{"formula": "reaction Ir(EtCp)(chd)* → Ir(cyclo[C(CHCH3)CHCHCHCH])(chd)* + H* on Ir(111)", "case": "chd: 1,3-cyclohexadiene", "xc": "harmonic transition-state theory on optB88-vdW//rev-vdW-DF2", "remark": "the same calculation in rev-vdW-DF2 missed its lab check on barriers; an adsorbate's ring lies on the surface, and has nearly left its metal", "log10 of the reverse rate constant in s⁻¹ at 300 °C, per site at unit coverages": -15.7}
{"formula": "SiH3Cl* → SiH2Cl* + H* on Mo-precovered, Si-terminated tetragonal MoSi2(112) (19.4 Mo/nm²)", "case": "1.24 nm² of surface per periodic cell", "xc": "harmonic transition-state theory on optB88-vdW//rev-vdW-DF2", "remark": "the same calculation in rev-vdW-DF2 missed its lab check on clean surfaces' barriers; an adsorbed state may be short-lived; the path may rise further; only an estimate, as no saddle converged", "log10 of the reverse rate constant in s⁻¹ at 300 °C, per site at unit coverages": -6.9}
{"formula": "bimolecular surface reaction of RhCl(PF3)2 and BH2 adsorbates to Rh(PF3)2 and BH2Cl adsorbates on the (211) face of rhodium", "xc": "harmonic transition-state theory on RPBE//rev-vdW-DF2", "remark": "the barrier may be far too high, as the path may not begin at the reactant's lowest pose; the path may not begin at the reactant's pose; no saddle, as the path falls straight to the products", "log10 of the reverse rate constant in s⁻¹ at 300 °C, per site at unit coverages": 5.3}
{"formula": "HCOOH* → COOH* + H* on Mo(321) already carrying 7.2 × 10¹⁴ Cl adatoms/cm²", "case": "1.11 nm² of surface per periodic cell", "xc": "harmonic transition-state theory on rev-vdW-DF2", "remark": "this method missed its lab check on clean surfaces' barriers; the barrier may be too high, as the path starts above the reactants' lowest state", "log10 of the reverse rate constant in s⁻¹ at 300 °C, per site at unit coverages": 2.4}
{"formula": "the reaction SiCl3OC(CH3)(CHC(CH3)(O))* → SiCl2OC(CH3)(CHC(CH3)(O))* + Cl* on Co/Si-terminated CoSi2(110)", "xc": "harmonic transition-state theory on rev-vdW-DF2", "remark": "this method missed its lab check on barriers; DFT didn't follow the whole path", "log10 of the reverse rate constant in s⁻¹ at 300 °C, per site at unit coverages": 0.4, "log10 of the reaction probability per incident gas molecule at 300 °C": 0.0}